Formula & Symmetry & Method & Volume per atom [Å³ per atom] \\
\hline
KPbO₄B & Pnma & DFT-r2SCAN & 14 \\